Computed values

We ran r²SCAN+rVV10//rev-vdW-DF2 on the reaction Ti(N(CH$_3$)$_2$)4* → Ti(N(CH$_3$)$_2$)3* + N(CH$_3$)$_2$* on Si-terminated C54-TiSi$_2$(111) precovered with 13.2 H per nm² (1.82 nm² cell) (remark: the same calculation in rev-vdW-DF2 missed its lab check on clean surfaces' barriers; the layer has a lower arrangement that the search missed; the surface itself rearranges; counts from the reactant's rearranged layer; the top may be too high, as its layer is in a higher form than the reactant's; the search may have missed a lower arrangement of the layer; may include a further rebuilding of the surface) and found that its energy of the transition state less that on the clean surface, both relative to the gas is 1.30 eV.